polar Pca2₁ HfO<sub>2</sub> with cation-site fractions of 3.12% Ca and 3.12% Mo, no applied stress, one quasirandom Hf<sub>30</sub>CaMoO<sub>64</sub> supercell, single-domain homogeneous reversal, Pbcm-mediated, O crossing from one side of the cation planes to the other / r2SCAN+rVV10 / volume per cation site (at the transition state) 32.44 Å³ / calculated band gap (at the transition state) 2.1 eV
wurtzite AlN, point defect Mo<sub>Al</sub>, charge 0, spin 1/2, about Cs symmetry, nucleus: Al with 4 N at 1.88 to 1.89 Å, 3.13 Å from the atom with the most spin, mean of 2 alike / DD-PBE0 on HSE06 geometries (remark: the ground state is unsure) / quadrupole coupling eQVzz/h of ²⁷Al -2.11 MHz / net spin on the atom (in its Voronoi cell) 0.004 electrons
perovskite (BaTiO<sub>3</sub>)_8 containing 2 Ba-site Y and 2 Ti-site Al, one special quasirandom structure, stress-free, monoclinic Cm / r2SCAN+rVV10 (remark: not checked against measurements) / effective coordination number of Ba 11.8 / largest displacement of Ba from its ideal site 0.09 Å / mean bond length of Ti 1.951 Å / shortest bond of Ti 1.825 Å / effective coordination number of Ti 5.6 / largest displacement of Ti from its ideal site 0.15 Å
corundum (Al<sub>2</sub>O<sub>3</sub>), point defect Ru<sub>i</sub>, charge -1, spin 1/2, about C1 symmetry, nucleus: Ru with 4 O at 2.01 to 2.52 Å and 3 Al at 2.19 to 2.28 Å, part of the defect and with the most spin / DD-PBE0 on HSE06 geometries (remark: transition-metal guests' couplings missed their lab check; this charge is never the stable one; the orbital term is left out, and may be large) / isotropic ¹⁰¹Ru hyperfine coupling a -95.2 MHz / axial ¹⁰¹Ru hyperfine coupling b (A∥ = a + 2b) 24.0 MHz
gaseous AsMe2(OtBu), name: (tert-butoxy)dimethylarsine / binary-encounter-Bethe (BEB) theory on Hartree-Fock orbitals with an ωB97M-V threshold (remark: this method missed its lab check) / peak total electron-impact ionization cross section 21.4 Å²
MgZnO<sub>2</sub> (space group 26, Pmc2₁) with an Hf concentration of 6.6×10²⁰ cm⁻³ on Mg sites (3.12% of them), ordered alloy, periodic dopants in charge state q = 0, undoped lattice parameters from r2SCAN, w/o SOC / TASK on r2SCAN geometries (remark: not checked against measurements) / mean energy of the Hf d level in the conduction band (above the valence band edge) 6.35 eV / bottom of the Hf d level in the conduction band (above the valence band edge) 5.99 eV / top of the Hf d level in the conduction band (above the valence band edge) 7.35 eV / filling of the Hf d level in the conduction band 0.0 % / share on Hf of the Hf d level in the conduction band 56 %
acetylacetone (enol) adsorbed on bare tetragonal SrTiO3(001), SrO-ended, coverage 0.83 per nm², reacted: split into C5H7O2 (on Sr) and H (on O), 1 O-H bond opened / RPBE-D3//r2SCAN+rVV10 (remark: the real surface's reconstruction is left out; other products may be lower) / reactive adsorption energy from the gas (negative if exothermic) -2.27 eV
OsAl [Pm-3m], Re migration by the vacancy mechanism, starting from Re on Os's site and a vacancy of Os, whose lowest pair has Re moved to Al's site / PBEsol on r2SCAN geometries (remark: not checked against measurements; an upper bound; activation energies built on it missed their lab check) / migration barrier (in all three dimensions) 2.89 eV / top of the highest hop in which the guest moves (above the lowest guest-vacancy pair) 2.16 eV
bare monoclinic ZrO2(001), ordered monolayer of the sulfonic acid C18H38O3S (R-SO3H → RSO3* + H*, R = octadecyl, H* on a surface anion) / optB88-vdW on rev-vdW-DF2 geometries (remark: not checked against measurements; the surface may rebuild to a lower form; a small difference, which magnifies errors; at one density or more, includes a rearrangement of the surface) / reaction energy per added molecule (on going from 2.48 to 3.73 per nm², negative if favourable) -5.3 eV
second transition state in the aqueous cleavage of the Si-O bond of Si(OH)3-OH by H3PO4, 1 further explicit water, etchant at 1 mol/L, associative path; at this point: H transfer / ωB97M-V/SMD//B3LYP-D4 / Si-O Wiberg bond order (bond to the leaving group) 0.54 / intrinsic atomic orbital charge on the central Si 1.90 e / intrinsic atomic orbital charge on the leaving O -0.74 e
Cu(Zr) Σ11 (332)/[1-10] symmetric tilt grain boundary, fcc Cu host with Zr at the boundary, 1.20 nm² per solute atom / r2SCAN (remark: only its sign was checked against measurements) / Rice-Wang change in the work of separation per solute atom (negative if embrittling) (solute at its most stable site on either fracture surface) 0.33 eV / change in the work of separation per area (solute at its most stable site on either fracture surface) 0.04 J/m²
freestanding anatase-phase (I41/amd) TiO<sub>2</sub> nanosheet with (101) faces and 6 cation layers, 2×1 lateral cell (39 Å²), no adsorbates, 1 substitutional Ca at Ti sites and 1 V_O, dopants in the subsurface cation layer / one-shot HSE06 on r2SCAN+rVV10 orbitals and geometries (remark: not checked against measurements) / solution energy (taking up rock-salt CaO and giving off rutile TiO2) 1.189 eV per Ca
wurtzite GaN [P63mc], Ca on Ga's site next to interstitial H, charge 0 / r2SCAN / Bader charge of N (mean over 2 atoms 3.3 Å from the defect's centre, the higher in value of 2 sorts there) -1.61 e / Bader charge of N (one atom 3.4 Å from the defect's centre) -1.62 e / Bader charge of Ga (mean over 3 atoms 3.9 Å from the defect's centre) 1.61 e
aqueous cleavage of the Si-Si bond of SiF3-SiH2PH2 (a cluster model of phosphorus-doped silicon) by F⁻, 3 extra explicit H2O, [etchant] = 1 M, associative pathway / ωB97M-V/SMD//B3LYP-D4 (remark: this method missed its lab check; no saddle was found, so a constrained structure stands in for it) / Gibbs energy of the first transition state relative to the separated reactants (Si-F forms, 25 °C) 26.9 kJ/mol
EtOH adsorbed on GaAs(110), with one OH on each top Ga and one H on each top As, adsorbed as the whole molecule, 0.74 per square nanometre / r2SCAN+rVV10 (remark: the surface is metastable, as it has a lower form) / shortest hydrogen bond (O-H···O, from the adsorbate's H to the acceptor) 1.69 Å / largest change in O-H bond length on adsorption 0.026 Å
α-cristobalite SiO2(101) with 4.9 single silanols per nm², etch step (*O)SiCl3 + HF(g) → *OH + SiCl3F(g) (HF breaking the last Si-O back bond; once the site has reacted with 2 HCl), 1.63 nm² cell / HSE06-D3(BJ)//r2SCAN+rVV10 (remark: not checked against measurements) / adsorption energy before reaction (negative if bound) -0.59 eV / reaction energy (from the separated reactants to the separated products) 0.12 eV / reaction energy (from the separated reactants to the adsorbed products, before desorption) -0.21 eV / desorption energy of the gaseous product 0.34 eV
wurtzite BeO [P63mc], B on Be's site, charge -1, atom: B with 3 O at 1.53 to 1.56 Å and 2 Be at 1.84 to 1.85 Å, part of the defect / r2SCAN / Bader charge of B (ground state) 0.85 e
Ir(111) (clean surface), C atom (bonded to H and 2 C, and to Ir of the surface) of intact adsorbed (1,5-cyclooctadiene)(ethylcyclopentadienyl)iridium, adsorbed at an areal density of 0.63/nm² / PBEsol ΔSCF on r2SCAN+rVV10 geometries (remark: its lab check passed, but had no case like this; partly dissociated, with a bond stretched by over 18%) / core-level C 1s binding energy (from the Fermi level, calibrated to one measured line) 283.80 eV
Si-N cleavage reaction in silicon nitride wet etching by aqueous H<sub>2</sub>F<sub>3</sub>⁻ (model cluster Si(NHSiH<sub>3</sub>)(OH)<sub>2</sub>-NHSiH<sub>3</sub>), 3 extra explicit H2O, [etchant] = 1 M, associative pathway / r2SCAN-D4/SMD//B3LYP-D4 (remark: this method missed its lab check; ωB97M-V's Si-N barriers are far below those from measured etch rates) / Gibbs energy barrier at 25 °C (largest rise from the reactants or any minimum reached first) 42.8 kJ/mol / log10 of the Eyring rate per bond in s⁻¹ (25 °C, 1 mol/L of etchant) 5.3
polar o-Hf<sub>0.5</sub>Zr<sub>0.5</sub>O<sub>2</sub> with 3.12% of the cations replaced by Be and 1.56% of the O sites left vacant as compensation, (001) film, 0% biaxial strain, Zr<sub>16</sub>Hf<sub>15</sub>BeO<sub>63</sub> SQS cell, homogeneous polarization switching with polar and spacer layers interchanged / LDA (remark: the same calculation in r2SCAN+rVV10 missed its lab check; real films switch at far lower fields) / intrinsic coercive field from the path's steepest slope (forward) 10.4 MV/cm / intrinsic coercive field from the path's steepest slope (backward) 9.9 MV/cm
reaction Mo(CH<sub>3</sub>)Cl<sub>3</sub>* + H* → MoCl<sub>3</sub>* + CH<sub>4</sub>* on the Mo(111) surface / harmonic transition-state theory on optB88-vdW//rev-vdW-DF2 (remark: the same calculation in rev-vdW-DF2 missed its lab check on barriers; only an estimate, as no saddle converged; further bonds break past the saddle) / log10 of the forward rate constant in s⁻¹ (200 °C, per site at unit coverages) 6.0 / log10 of the forward rate constant in s⁻¹ (300 °C, per site at unit coverages) 7.4 / log10 of the forward rate constant in s⁻¹ (400 °C, per site at unit coverages) 8.4 / log10 of the backward rate constant in s⁻¹ (300 °C, per site at unit coverages) 3.0
short-circuited capacitor of wurtzite Al<sub>0.67</sub>Sc<sub>0.33</sub>N (0001) between a Pt(111) bottom electrode and an Au(111) top electrode, 8 cation planes thick, ordered alloy with zigzag chains of the rarer cation, fcc Pt and fcc Au strained to fit the film, abrupt single-domain model, polarized away from the top interface, at the interface that the polarization points toward / r2SCAN+rVV10 (remark: not checked against measurements) / areal density of contacts from the film's Al to the electrode's Pt 10.9 per nm² / shortest length of contacts from the film's Al to the electrode's Pt 2.52 Å / mean length of contacts from the film's Al to the electrode's Pt 2.70 Å / areal density of contacts from the film's Sc to the electrode's Pt 14.5 per nm² / shortest length of contacts from the film's Sc to the electrode's Pt 2.69 Å / mean length of contacts from the film's Sc to the electrode's Pt 3.14 Å
nitrided SiO2 on the polar faces of 4H-SiC, Si atom (bonded to 1 H at 1.47 Å, 3 O at 1.71 to 1.75 Å and 1 N at 1.89 Å; bonded to the added H; 2.4 Å into the amorphous SiO2 from the interface at the Si face (0001) of 4H-SiC) at interstitial H (charge -1; 2.1 Å into the amorphous SiO2 from the interface at the Si face (0001) of 4H-SiC) in a stack / r2SCAN ΔSCF on HSE06 geometries (remark: atoms' shifts narrowly missed their lab check; one small model of the interface; the frozen core made Si's shifts 12% too large in test molecules; includes this model's interface dipole) / core-level Si 2p binding-energy shift (relative to the mean line inside the 4H-SiC without the defect) 0.29 eV
pristine (0001) surface of hexagonal La<sub>2</sub>O<sub>3</sub>, ordered monolayer of the sulfonic acid C12H26O3S (R-SO3H → RSO3* + H*, R = dodecyl, H* on a surface anion), areal density 4.99 nm⁻², 2-molecule supercell / BEEF-vdW on rev-vdW-DF2 geometries (remark: not checked against measurements; includes a rearrangement of the surface) / reaction energy per molecule (from the uncoated surface and the gas, negative if favourable) -1.42 eV